Computed values

HSE06 gives Al$_{6}$Ga$_{2}$Co in No. 71 a calculated band gap of 0.0 eV.
PET-OMat-S (machine-learned potential) predicts that the $\mathrm{Bi_{Cd}}$ defect in Sn$_{2}$Cd$_{2}$AsSb$_{3}$ in No. 5 (1 in 8) has a substitution energy of 0.9 eV.
HSE06 predicts that the $\mathrm{V_{Sb}}^{0}$ defect in Ca$_{2}$MgSbBi in No. 36 (30-atom cell) has a calculated widest gap near the Fermi level of 0.982 eV and a calculated gap between filled and empty levels of 0.000 eV.
PBEsol gives Ni$_{5}$Pt$_{3}$Mn$_{2}$ in No. 123 a formation energy of 0.0 eV per atom.
rev-vdW-DF2 gives Ca4Tl4S4Br3Cl in R3m a calculated band gap of 2.4 eV.
SCAN+rVV10 gives a neutral Sc interstitial in Sc6As5Se in C2/m (36-atom cell) a density of states within about 0.4 eV of the Fermi level of 0.363 states/eV per atom.
r2SCAN gives a (101) film of RhAu4 (about 10 Å thick ({531} on the underlying cubic axes), with Ag for the outermost Au) (remark: doubtful) a density of states within about 0.2 eV of the Fermi level of 0.716 states/eV per atom.
r2SCAN predicts that the $\mathrm{Nb_{Si}}$ defect in Zn$_{2}$SiO$_{4}$-V in No. 74 (1 in 4) has a calculated widest gap near the Fermi level of 2.717 eV and a calculated gap between filled and empty levels of 0.000 eV. Experimentally, undoped Zn2SiO4 (willemite, R-3) has a band gap of 5.4 eV.
PBEsol gives Ga$_{4}$Co$_{3}$Fe in No. 123 a density of states within about 0.4 eV of the Fermi level of 0.691 states/eV per atom, a spin polarisation near the Fermi level of -7.87 % and a largest spin moment on one atom of 0.199 μB.
PBEsol predicts that the $\mathrm{Co_{Ti}}$ defect in a sheet of TaZrTiSe$_{6}$ (1 in 4) has a substitution energy of 3.0 eV.
vdW-DF-cx predicts that Pd$_{2}$Rb$_{3}$CsSe$_{4}$ in No. 8 (remark: doubtful) has a hole mass (harmonic mean over directions) of 1.428 m_e.
HSE06 predicts that CdPb$_{5}$Se$_{3}$Te$_{3}$ in No. 156 has a lattice constant a of 4.427 Å and a lattice constant c of 21.69 Å.
HSEsol gives Ti3InO in Cmcm a density of states within about 0.4 eV of the Fermi level of 0.407 states/eV per atom.
HSE06 predicts that the (001) surface plane of Ca$_{2}$GeS$_{4}$ in No. 70 (11.3 Å film) has an electron affinity of 3.5 eV.
mBEEF predicts that AgCuLa$_{2}$Ba$_{2}$O$_{8}$ in No. 38 has a density of states within about 0.4 eV of the Fermi level of 0.246 states/eV per atom.
vdW-DF-cx gives the (11-20) surface plane of AlB2-type Ga$_{2}$Ba (8.7 Å film) (remark: doubtful: it includes the strain energy of another functional's geometry) a surface energy of 1.0 J/m².
PET-MAD-S 1.6 (machine-learned potential) gives ZrPtSi in P63mc a shear modulus (Hill average) of 79.75 GPa, a Young's modulus (Hill average) of 207.2 GPa, an elastic constant C11 of 287.0 GPa, an elastic constant C12 of 145.4 GPa, an elastic constant C13 of 121.9 GPa and an elastic constant C33 of 215.7 GPa.
SOGGA gives the $\mathrm{Si_{Te}}$ defect in Bi$_{2}$O$_{2}$Te in No. 139 (1 in 5) a calculated gap between filled and empty levels of 0.196 eV.
PBEsol predicts that Mg5Pd4In4 in I4/m (remark: without LO-TO splitting) has a highest zone-center phonon frequency of 265 cm⁻¹.
PBEsol gives Zn$_{3}$CdSe$_{2}$Te$_{2}$ in No. 160 a calculated widest gap near the Fermi level of 0.532 eV and a calculated gap between filled and empty levels of 0.532 eV.
rVV10 predicts that HfTaS2Se2 in Cm has a volume of 23 Å³ per atom.
LDA+U gives NiCO5 in P1 a largest spin moment on one atom of 1.601 μB.
r2SCAN+SOC gives GeSi15 in R3 (remark: doubtful) a density of states within about 0.4 eV of the Fermi level of 0.109 states/eV per atom.
HSE06 gives SnCaGeP$_{2}$ in No. 160 an onset of strong absorption (10 per μm) of 1.100 eV, a reflectance at 589 nm of 44.63 %, an extinction coefficient at 589 nm of 1.659, a refractive index at 193 nm of 0.615 and an extinction coefficient at 193 nm of 2.430.